With r²SCAN+U+rVV10, we obtain for K₃Mn₂I₈ (space group R3̄m) a zz component of the Mn electric-field-gradient tensor in its principal axis system of -2.27 ×10²¹ V/m², a ηQ(Mn) of 0.00, a Mn NQCC (absolute value) of 18.1 MHz and a highest Mn NQR frequency of 5.42 MHz. With r²SCAN, we obtain for PdScTeO6 (space group P42nm) a zz component of the Sc electric-field-gradient tensor in its principal axis system of 1.72 ×10²¹ V/m², a ηQ(Sc) of 0.50, a Sc NQCC (absolute value) of 9.14 MHz, a highest Sc NQR frequency of 1.91 MHz, a zz component of the Te electric-field-gradient tensor in its principal axis system of -3.56 ×10²¹ V/m² and a ηQ(Te) of 0.04.